| compound | theory | valence band offset Ev(film) − Ev(substrate) [eV] | conduction band offset Ec(film) − Ec(substrate) [eV] |
|---|---|---|---|
| Cs2PtC2 (10-10)/ZnTe (100) heterointerface | r²SCAN+rVV10 with HSE06 band edges | 1.93 | 1.41 |